DFT results

With PET-OMat-S (machine-learned potential), we obtain for indium chromium oxide (InCrO2) (C2/m, no. 12) (-1.5% biaxial strain in the (010) plane) an elastic strain energy of 5.462 meV/atom and an average in-plane stress (tensile positive) of -4.569 GPa.
With PET-OMat-S (machine-learned potential), we obtain for Ba2CuO3 (Immm) (+1.2% biaxial strain in the (001) plane) an elastic strain energy of 2.008 meV/atom and an average in-plane stress (tensile positive) of 1.480 GPa.
Calculations on intermetallic NiPd2Fe (P4/mmm, no. 123) (+2% biaxial strain in the (001) plane) with MACE-MPA-0 (machine-learned potential) yield an elastic strain energy of 6.059 meV/atom and an average in-plane stress (tensile positive) of 3.484 GPa.
With PET-OMAD-S (machine-learned potential), we obtain for orthorhombic CrB (+4.5% shear strain between [001] and [010]) an elastic strain energy of 10.39 meV/atom and a tangential stress of 9.048 GPa.
Calculations on palladium nickel silicide (Pd2NiSi4) (C2/m, no. 12) (+0.8% uniaxial strain along [100]) with MACE-MPA-0 (machine-learned potential) yield an elastic strain energy of 0.202 meV/atom and a stress along the uniaxial loading direction (positive for tension) of 0.545 GPa.
With DFT (PBEsol), we obtain for Cu2HgGeSe2Te2 (Amm2, no. 38) (+1.2% uniaxial strain along [100]) an elastic strain energy of 0.626 meV/atom and a stress along the uniaxial loading direction (positive for tension) of 0.661 GPa.
With r2SCAN meta-GGA, we obtain for lead titanium oxide (PbTi3O7) (P21/m, no. 11) (+1.5% uniaxial strain along [010]) an elastic strain energy of 1.842 meV/atom and a stress along the uniaxial loading direction (positive for tension) of 3.350 GPa.
Calculations on antiperovskite Ca3SnO (Pm-3m, no. 221) (-0.75% biaxial strain in the (110) plane) with DFT (PBEsol) yield an elastic strain energy of 1.263 meV/atom and an average in-plane stress (tensile positive) of -1.104 GPa.
With rigid-ion Morse (force field), we obtain for ordered Ba0.5Ca0.5Al2O4 (Pm, no. 6) (-1.5% biaxial strain in the (100) plane) an elastic strain energy of 4.124 meV/atom and an average in-plane stress (tensile positive) of -4.093 GPa.
Calculations on intermetallic Ti6CoPt (I4/mmm, no. 139) (-2% biaxial strain in the (001) plane) with DFT (PBEsol) yield an elastic strain energy of 7.348 meV/atom and an average in-plane stress (tensile positive) of -3.712 GPa.
Calculations on CaMgPH (R-3m, no. 166) (+2% biaxial strain in the (0001) plane, other dimensions held) with PET-MAD-S 1.6 (machine-learned potential) yield an elastic strain energy of 6.248 meV/atom and an average in-plane stress (tensile positive) of 2.591 GPa.
With DFT (PBEsol), we obtain for barium tin telluride (Ba2SnTe3) (C2/c, no. 15) (-0.75% biaxial strain in the (001) plane) an elastic strain energy of 0.917 meV/atom and an average in-plane stress (tensile positive) of -0.463 GPa.